When monoclinic Bi2 Ni1 [No. 12] is calculated with DFT-PBEsol, the crystallographic density D_x is 11.44 g/cm3 and the DOS(E_F) is 0.47 per eV per atom. When tetragonal Al1 Au2 Lu2 [No. 127] is calculated with DFT-r2SCAN, the crystallographic density D_x is 12.03 g/cm3, the ΔE vs. competing phases is 91 meV per atom, the cohesive energy (E_coh) is 4.61 eV per atom and the DOS(E_F) is 0.48 per eV per atom. We ran DFT-r2SCAN on trigonal C1 Mn1 Re3 [No. 156] and found that its total magnetic moment per atom is 0.00 Bohr magnetons per atom. When hexagonal As1 K6 Te3 V1 [No. 186] (double counting: following, kelvin: 600) is calculated with PBEsol+DMFT at 600 K, the magnetic-ion contribution to the states at the poorer edge of the DMFT gap (0 if there is no gap or a wide band sets it) is 52 %.